Simulation summary

We ran HSE12 on the (010) facet of monoclinic Ga2Ge2O7 [C2/m] (film thickness 4.3 Å) and found that its theoretical band gap Eg is 4.30 eV.